Simulation summary

## a-In<sub>2</sub>O<sub>3</sub>, In atom (with a share of the trapped electrons; neighbours O at 2.07, 2.12, 2.17 and 2.50 Å; nearest metal In at 2.89 Å; 1.9 Å from the defect) at an O vacancy with one H 3.3 Å away (charge -1; as H on metal; the missing O was bonded to 3 In; the metals nearest to the vacant site are In at 1.4 Å, In at 1.9 Å, In at 2.3 Å, In at 3.1 Å and In at 3.8 Å)
r2SCAN results
remark: a learned potential made the glass; metals trap two of the electrons, and in HSE06 such forms are almost never as stable as charge +1
change in s-orbital occupation in the atomic sphere relative to the same atom in the defect-free structure: 0.09

## amorphous indium gallium zinc oxide with an atomic ratio of In:Ga:Zn = 3:1:1, In atom (with a share of the trapped electrons; neighbours O at 2.09, 2.10 and 2.11 Å; nearest metal In at 2.74 Å; 2.12 Å from the defect) at an O vacancy (charge 0; the missing O was bonded to 3 In and 1 Zn; nearest metals In at 1.8 Å, In at 2.1 Å, Zn at 2.4 Å, In at 2.4 Å and Ga at 2.9 Å)
r2SCAN results
remark: a learned potential made the glass
change in s-orbital occupation in the atomic sphere relative to the same atom in the defect-free structure: 0.10

## amorphous Ga-Zn-O with Ga:Zn = 5:1, Ga atom (with a share of the trapped electrons; neighbours O at 1.86, 1.87 and 1.91 Å; nearest metal Ga at 2.40 Å; 2.39 Å from the defect) at interstitial H (charge -1; as a hydroxyl; nearest metals Ga at 2.3 Å, Ga at 2.4 Å, Ga at 2.4 Å, Zn at 2.7 Å and Ga at 3.1 Å)
r2SCAN results
remark: a learned potential made the glass; metals trap two of the electrons; includes a lasting rearrangement of the glass
change in s-orbital occupation in the atomic sphere relative to the same atom in the defect-free structure: 0.11

## amorphous indium gallium zinc oxide with an atomic ratio of In:Ga:Zn = 3:2:1, Ga atom (with a share of the trapped electrons; neighbours O at 1.88, 1.90 and 1.94 Å; H at 1.96 Å; nearest metal In at 2.74 Å; 1.61 Å from the defect) at an O vacancy holding one H (charge -1; as H on metal; the missing O was bonded to 2 In and 2 Ga; nearest metals Ga at 1.6 Å, In at 2.1 Å, Ga at 2.2 Å, In at 2.8 Å and Zn at 3.4 Å)
r2SCAN results
remark: a learned potential made the glass; it may ionize in a larger cell; metals trap two of the electrons, and in HSE06 such forms are almost never as stable as charge +1
change in s-orbital occupation in the atomic sphere relative to the same atom in the defect-free structure: 0.05

## amorphous In-Ga-O with In:Ga = 1:5, Ga atom (with a share of the trapped electrons; neighbours O at 1.90, 1.90 and 1.91 Å; nearest metal In at 2.65 Å; 1.7 Å from the defect) at an O vacancy holding one H (charge -1; as H on metal; the missing O was bonded to 1 In and 2 Ga; nearest metals Ga at 1.7 Å, In at 1.8 Å, Ga at 2.2 Å, Ga at 3.2 Å and Ga at 3.3 Å)
r2SCAN results
remark: a learned potential made the glass; metals trap two of the electrons, and in HSE06 such forms are almost never as stable as charge +1
change in s-orbital occupation in the atomic sphere relative to the same atom in the defect-free structure: 0.09

## amorphous In-Zn-O with In:Zn = 1:1, In atom (with a share of the trapped electrons; neighbours O at 2.15, 2.28, 2.28 and 2.30 Å; nearest metal In at 2.96 Å; 5.11 Å from the defect) at interstitial H (charge -1; as a hydroxyl; nearest metals Zn at 2.6 Å, Zn at 2.6 Å, In at 2.7 Å, In at 2.7 Å and Zn at 3.0 Å)
r2SCAN results
remark: a learned potential made the glass; it may ionize in a larger cell; metals trap two of the electrons, and in HSE06 such forms are almost never as stable as charge +1; includes a lasting rearrangement of the glass
change in s-orbital occupation in the atomic sphere relative to the same atom in the defect-free structure: 0.09

## amorphous Ga-Zn oxide (Ga:Zn = 1:5), Zn atom (with a share of the trapped electrons; neighbours O at 1.95, 2.01 and 2.09 Å; nearest metal Ga at 2.54 Å; 1.67 Å from the defect) at an O vacancy with one H 2.1 Å away (charge -1; as H on metal; the missing O was bonded to 1 Ga and 2 Zn; the metals nearest to the vacant site are Ga at 1.4 Å, Zn at 1.7 Å, Zn at 1.7 Å, Zn at 2.9 Å and Ga at 3.2 Å)
r2SCAN results
remark: a learned potential made the glass; metals trap two of the electrons, and in HSE06 such forms are almost never as stable as charge +1
change in s-orbital occupation in the atomic sphere relative to the same atom in the defect-free structure: 0.05

## amorphous In-Ga-O with In:Ga = 2:1, In atom (with a share of the trapped electrons; neighbours O at 2.14, 2.15, 2.24, 2.37 and 2.50 Å; nearest metal In at 2.77 Å; 2.98 Å from the defect) at interstitial H (charge -1; as a hydroxyl; nearest metals Ga at 2.4 Å, In at 2.7 Å, In at 2.8 Å, Ga at 2.8 Å and In at 3.0 Å)
r2SCAN results
remark: a learned potential made the glass; it may ionize in a larger cell; metals trap two of the electrons, and in HSE06 such forms are almost never as stable as charge +1
change in s-orbital occupation in the atomic sphere relative to the same atom in the defect-free structure: 0.09

## amorphous InGaZnO4 of low density (5.24 g/cm³), In atom (with a share of the trapped electrons; neighbours O at 2.07, 2.18, 2.20, 2.37 and 2.37 Å; nearest metal In at 2.83 Å; 2.79 Å from the defect) at interstitial H (charge -1; as a hydroxyl; nearest metals Zn at 2.5 Å, Zn at 2.6 Å, In at 2.8 Å, Ga at 2.9 Å and Zn at 3.1 Å)
r2SCAN results
remark: a learned potential made the glass; the structure isn't a minimum in HSE06; metals trap two of the electrons, and in HSE06 such forms are almost never as stable as charge +1
change in s-orbital occupation in the atomic sphere relative to the same atom in the defect-free structure: 0.05

## amorphous Ga-Zn oxide (Ga:Zn = 1:1), Ga atom (with a share of the trapped electrons; neighbours O at 1.87, 1.92 and 1.93 Å; nearest metal Ga at 2.64 Å; 1.58 Å from the defect) at an O vacancy (charge 0; the missing O was bonded to 3 Ga; nearest metals Ga at 1.6 Å, Ga at 1.7 Å, Ga at 2.4 Å, Zn at 3.0 Å and Zn at 3.4 Å)
r2SCAN results
remark: a learned potential made the glass
change in s-orbital occupation in the atomic sphere relative to the same atom in the defect-free structure: 0.08

## amorphous Ga-Zn-O with Ga:Zn = 2:1, Ga atom (with a share of the trapped electrons; neighbours O at 1.92, 2.02 and 2.03 Å; nearest metal Zn at 2.49 Å; 3.87 Å from the defect) at an O vacancy holding one H (charge -1; as H on metal; the missing O was bonded to 2 Ga and 1 Zn; nearest metals Ga at 1.7 Å, Zn at 2.0 Å, Ga at 2.5 Å, Zn at 3.0 Å and Ga at 3.1 Å)
r2SCAN results
remark: a learned potential made the glass; metals trap two of the electrons
change in s-orbital occupation in the atomic sphere relative to the same atom in the defect-free structure: 0.15

## amorphous indium gallium zinc oxide with an atomic ratio of In:Ga:Zn = 1:3:6, Zn atom (with a share of the trapped electrons; neighbours O at 1.95, 2.06 and 2.10 Å; nearest metal Zn at 2.42 Å; 2.85 Å from the defect) at interstitial H (charge -1; as a hydroxyl; nearest metals Zn at 2.6 Å, Zn at 2.7 Å, Zn at 2.9 Å, Ga at 3.0 Å and In at 3.2 Å)
r2SCAN results
remark: a learned potential made the glass; it may ionize in a larger cell; metals trap two of the electrons, and in HSE06 such forms are almost never as stable as charge +1
change in s-orbital occupation in the atomic sphere relative to the same atom in the defect-free structure: 0.08